Calculated properties

PBEsol predicts that tetragonal Ag5 Sr1 Zn1 (space group I-4m2) has an average DOS within approximately ±0.2 eV of the Fermi level of 0.408 states/eV per atom, a VRH shear modulus G of 19.64 GPa, a VRH-averaged elastic modulus E of 54.52 GPa, an elastic tensor component C11 of 98.80 GPa, an elastic tensor component C12 of 87.13 GPa and an elastic tensor component C13 of 53.12 GPa.

r²SCAN+rVV10 predicts that tetragonal Mo1 Ni6 Zn1 (space group P4/mmm) (remark: doubtful: the average over energy may be far from the value at the Fermi level itself, and can even change the other way) has an average DOS within approximately ±0.2 eV of the Fermi level of 0.373 states/eV per atom.

HSE06 predicts that tetragonal Cd1 Hf4 Rh1 (space group P4/mmm) (cell parameters taken from Hf4RhIn) has an average DOS within approximately ±0.2 eV of the Fermi level of 0.481 states/eV per atom.

PBEsol+U predicts that orthorhombic O5 Pd3 Sr2 (space group Cmmm) has an average DOS within approximately ±0.2 eV of the Fermi level of 0.686 states/eV per atom.

PBEsol predicts that B20 PtAl (space group P2_13) (+2.4% strain applied along the [111] axis) has an average DOS within approximately ±0.2 eV of the Fermi level of 0.207 states/eV per atom, a strain energy per atom of 5.157 meV atom⁻¹ and a uniaxial stress σ (positive in tension) of 4.686 GPa.

HSEsol predicts that tetragonal Ag1 Ga2 Sc3 (space group P4/mmm) has an average DOS within approximately ±0.2 eV of the Fermi level of 0.429 states/eV per atom.

PBEsol gives rock-salt SnAs (space group Fm-3m) (at 4 GPa) an average DOS within approximately ±0.2 eV of the Fermi level of 0.298 states/eV per atom, a mean Fermi speed of 15.60 10⁵ m/s, a VRH shear modulus G of 38.65 GPa, a VRH-averaged elastic modulus E of 101.8 GPa, an elastic tensor component C11 of 202.2 GPa and an elastic tensor component C12 of 37.63 GPa.

HSE12s predicts that cubic Ni1 Sn1 (space group P2_13) has an average DOS within approximately ±0.2 eV of the Fermi level of 0.244 states/eV per atom.

LDA predicts that tetragonal Co2 Li1 P2 (space group I4/mmm) (cell parameters taken from MgCo2P2) has an average DOS within approximately ±0.2 eV of the Fermi level of 0.580 states/eV per atom.

r²SCAN+SOC predicts that orthorhombic Rh1 W1 (space group Pmma) has an average DOS within approximately ±0.2 eV of the Fermi level of 0.697 states/eV per atom and a mean Fermi speed of 5.177 10⁵ m/s.

r2SCAN gives BaNi2Cd (space group R-3m) an average DOS within approximately ±0.2 eV of the Fermi level of 0.648 states/eV per atom and a mean Fermi speed of 4.710 10⁵ m/s.

LDA (VWN) predicts that RuCuIr2 (space group Fm-3m) has an average DOS within approximately ±0.2 eV of the Fermi level of 1.631 states/eV per atom, a mean Fermi speed of 1.916 10⁵ m/s, a spin polarization near EF of -6.27 % and a largest local spin magnetic moment μ_spin of 0.728 μ_B.

LDA gives monoclinic Cu2 Ge1 Hg1 S1 Se1 Te2 (space group Cm) (-2.4% strain applied along the [001] axis) an average DOS within approximately ±0.2 eV of the Fermi level of 0.088 states/eV per atom, a strain energy per atom of 2.979 meV atom⁻¹ and a uniaxial stress σ (positive in tension) of -1.636 GPa.

LDA predicts that tetragonal Mo2 Rh3 Ru1 Si2 (space group I4mm) has an average DOS within approximately ±0.2 eV of the Fermi level of 0.482 states/eV per atom.

LAK predicts that tetragonal Hf1 Pd1 Rh2 (space group P4/mmm) has an average DOS within approximately ±0.2 eV of the Fermi level of 0.942 states/eV per atom and a mean Fermi speed of 3.686 10⁵ m/s.

revTPSS gives B11 TiAg (space group P4/nmm) an average DOS within approximately ±0.2 eV of the Fermi level of 0.443 states/eV per atom and a mean Fermi speed of 4.130 10⁵ m/s.